First-principles data

Cu3Al in Pmmn, isolated 0.63 nm thick (100) slab, with the a axis shorter than b, 3 atomic layers, 300 K, current along [001]
functional: RPBE on rescaled r2SCAN geometries
remark: not checked against measurements
ballistic conductance per unit width for a Fermi level shift of -0.2 eV: 7.95 G₀/nm
ballistic conductance per unit width for a Fermi level shift of -0.1 eV: 8.08 G₀/nm
ballistic conductance per unit width for a Fermi level shift of +0.1 eV: 7.60 G₀/nm
ballistic conductance per unit width for a Fermi level shift of +0.2 eV: 7.74 G₀/nm

Re in P63/mmc, free-standing 1.19 nm thick (10-10) film, 10 atomic layers, both faces Re-terminated and cut 0.80 Å above the next layer, 300 K, current along [0001]
functional: PBEsol + non-self-consistent spin-orbit coupling on rescaled r2SCAN geometries
remark: not checked against measurements
ballistic conductance per unit width for a Fermi level shift of -0.2 eV: 13.4 G₀/nm
ballistic conductance per unit width for a Fermi level shift of -0.1 eV: 13.2 G₀/nm
ballistic conductance per unit width for a Fermi level shift of +0.1 eV: 12.3 G₀/nm
ballistic conductance per unit width for a Fermi level shift of +0.2 eV: 11.4 G₀/nm

Al3Ir in P63/mmc, isolated 1.07 nm thick (11-20) slab, 5 atomic layers, 300 K, current along [1-100]
functional: RPBE on rescaled r2SCAN geometries
remark: not checked against measurements
ballistic conductance per unit width for a Fermi level shift of -0.2 eV: 6.78 G₀/nm
ballistic conductance per unit width for a Fermi level shift of -0.1 eV: 6.71 G₀/nm
ballistic conductance per unit width for a Fermi level shift of +0.1 eV: 5.49 G₀/nm
ballistic conductance per unit width for a Fermi level shift of +0.2 eV: 5.30 G₀/nm

Al3Sc in Pm-3m, free-standing 3.07 nm thick (111) film, 13 atomic layers, with 3.5 F atoms/nm² adsorbed in an ordered layer on the top face, 300 K, current along [1-21]
functional: PBEsol on rescaled r2SCAN geometries
remark: not checked against measurements
ballistic conductance per unit width: 13.9 G₀/nm
area-normalized ballistic conductance: 0.353 ×10¹⁵ S/m²
ballistic conductance per unit area relative to bulk: 0.623
electrical conductivity normalized to the bulk value for the same constant relaxation time: 0.399
ballistic conductance ratio G/G_clean (same crystallographic direction): 0.955

ZrSi2 in Cmcm, isolated 1.91 nm thick (110) slab, 32 atomic layers, both faces Si-terminated and cut 0.37 Å above the next Si layer, 300 K, current along [1-10]
functional: PBEsol + non-self-consistent spin-orbit coupling on rescaled r2SCAN geometries
remark: not checked against measurements
ballistic conductance per unit width for a Fermi level shift of -0.2 eV: 3.28 G₀/nm
ballistic conductance per unit width for a Fermi level shift of -0.1 eV: 4.04 G₀/nm
ballistic conductance per unit width for a Fermi level shift of +0.1 eV: 3.67 G₀/nm
ballistic conductance per unit width for a Fermi level shift of +0.2 eV: 4.07 G₀/nm

NbAs in I41md, isolated 2.95 nm thick (001) slab, 20 atomic layers, unlike faces with the top one Nb-terminated, with 8.3 F atoms/nm² adsorbed in an ordered layer on the top face, 300 K, current along the less conductive in-plane <100> axis
functional: PBEsol + non-self-consistent spin-orbit coupling on rescaled r2SCAN geometries
remark: not checked against measurements
ballistic conductance per unit width: 5.65 G₀/nm
area-normalized ballistic conductance: 0.150 ×10¹⁵ S/m²
ballistic conductance per unit area relative to bulk: 3.23
electrical conductivity normalized to the bulk value for the same constant relaxation time: 2.28

Co in P63/mmc, free-standing 0.79 nm thick (0001) film, 4 atomic layers, with 9.6 N atoms/nm² adsorbed in an ordered layer on the top face, 300 K, current along [11-20]
functional: RPBE on rescaled PBEsol geometries
remark: not checked against measurements; a lower magnetic state may have been missed
ballistic conductance per unit width: 10.0 G₀/nm
area-normalized ballistic conductance: 0.955 ×10¹⁵ S/m²
ballistic conductance per unit area relative to bulk: 0.896
electrical conductivity normalized to the bulk value for the same constant relaxation time: 0.568
ratio of majority-spin to total ballistic conductance: 41 %
ballistic conductance ratio G/G_clean (same crystallographic direction): 0.856

RhSi in Pnma, isolated 1.91 nm thick (001) slab, 24 atomic layers, both faces Si-terminated and cut 0.93 Å above the next Rh layer, 300 K, current along [100]
functional: r2SCAN
remark: not checked against measurements
ballistic conductance per unit width for a Fermi level shift of -0.2 eV: 3.44 G₀/nm
ballistic conductance per unit width for a Fermi level shift of -0.1 eV: 2.26 G₀/nm
ballistic conductance per unit width for a Fermi level shift of +0.1 eV: 3.42 G₀/nm
ballistic conductance per unit width for a Fermi level shift of +0.2 eV: 4.63 G₀/nm

Al2Sc in Fd-3m, isolated 2.4 nm thick (111) slab, 21 atomic layers, both faces Al-terminated and cut 1.64 Å above the next Sc layer, 300 K, current along [1-21]
functional: r2SCAN
remark: not checked against measurements
ballistic conductance per unit width for a Fermi level shift of -0.2 eV: 15.2 G₀/nm
ballistic conductance per unit width for a Fermi level shift of -0.1 eV: 14.9 G₀/nm
ballistic conductance per unit width for a Fermi level shift of +0.1 eV: 10.8 G₀/nm
ballistic conductance per unit width for a Fermi level shift of +0.2 eV: 10.6 G₀/nm

OsAl in Pm-3m, isolated 1.12 nm thick (111) slab, 13 atomic layers, both faces Al-terminated, 300 K, current along [10-1]
functional: r2SCAN
remark: not checked against measurements
ballistic conductance per unit width: 11.4 G₀/nm
area-normalized ballistic conductance: 0.788 ×10¹⁵ S/m²
ballistic conductance per unit area relative to bulk: 0.580
electrical conductivity normalized to the bulk value for the same constant relaxation time: 0.300

CoSi in P213, isolated 1.75 nm thick (100) slab, 32 atomic layers, both faces Co/Si-terminated and cut 0.87 Å above the next Co/Si layer, with 5.2 F atoms/nm² adsorbed in an ordered layer on the top face, 300 K, current along the less conductive in-plane <100> axis
functional: RPBE on rescaled r2SCAN geometries
remark: not checked against measurements; functionals differ widely on its moments
ballistic conductance per unit width: 3.69 G₀/nm
area-normalized ballistic conductance: 0.161 ×10¹⁵ S/m²
ballistic conductance per unit area relative to bulk: 2.13
electrical conductivity normalized to the bulk value for the same constant relaxation time: 1.59
ratio of majority-spin to total ballistic conductance: 54 %
ballistic conductance ratio G/G_clean (same crystallographic direction): 0.892

HfSi2 in Cmcm, free-standing 1.09 nm thick (001) film, 6 atomic layers, 300 K, current along [100]
functional: r2SCAN
remark: not checked against measurements
ballistic conductance per unit width: 4.90 G₀/nm
area-normalized ballistic conductance: 0.348 ×10¹⁵ S/m²
ballistic conductance per unit area relative to bulk: 0.952
electrical conductivity normalized to the bulk value for the same constant relaxation time: 0.849

Pt2Si in I4/mmm, isolated 0.61 nm thick (112) slab, 3 atomic layers, 300 K, current along [11-1]
functional: PBEsol on rescaled r2SCAN geometries
remark: not checked against measurements
ballistic conductance per unit width for a Fermi level shift of -0.2 eV: 5.02 G₀/nm
ballistic conductance per unit width for a Fermi level shift of -0.1 eV: 5.22 G₀/nm
ballistic conductance per unit width for a Fermi level shift of +0.1 eV: 6.27 G₀/nm
ballistic conductance per unit width for a Fermi level shift of +0.2 eV: 6.91 G₀/nm

Pt2Al3 in P-3m1, free-standing 0.44 nm thick (10-10) film, 4 atomic layers, both faces Al-terminated, 300 K, current along [1-210]
functional: PBEsol + non-self-consistent spin-orbit coupling on rescaled r2SCAN geometries
remark: not checked against measurements; very sensitive to the Fermi level
ballistic conductance per unit width for a Fermi level shift of -0.2 eV: 1.55 G₀/nm
ballistic conductance per unit width for a Fermi level shift of -0.1 eV: 1.02 G₀/nm
ballistic conductance per unit width for a Fermi level shift of +0.1 eV: 4.07 G₀/nm
ballistic conductance per unit width for a Fermi level shift of +0.2 eV: 4.16 G₀/nm

Os2Al3 in I4/mmm, isolated 1.32 nm thick (110) slab, 6 atomic layers, 300 K, current along [1-10]
functional: r2SCAN
remark: not checked against measurements
ballistic conductance per unit width: 9.90 G₀/nm
area-normalized ballistic conductance: 0.582 ×10¹⁵ S/m²
ballistic conductance per unit area relative to bulk: 1.04
electrical conductivity normalized to the bulk value for the same constant relaxation time: 0.619

AuAl2 in Fm-3m, free-standing 2.97 nm thick (110) film, 14 atomic layers, 300 K, current along [001]
functional: r2SCAN
remark: not checked against measurements
ballistic conductance per unit width for a Fermi level shift of -0.2 eV: 23.6 G₀/nm
ballistic conductance per unit width for a Fermi level shift of -0.1 eV: 23.7 G₀/nm
ballistic conductance per unit width for a Fermi level shift of +0.1 eV: 22.2 G₀/nm
ballistic conductance per unit width for a Fermi level shift of +0.2 eV: 21.4 G₀/nm